CuAlTe2 (I-42d) was studied in HSE06, where its calculated least direct gap equals 2.26 eV and its calculated band gap with spin-orbit coupling equals 2.05 eV. In the lab, CuAlTe2 (I-42d) shows a band gap of 2.06 eV.
Within r2SCAN, K3TaO4 (Pmn21) is found to have a calculated least direct gap of 4.17 eV.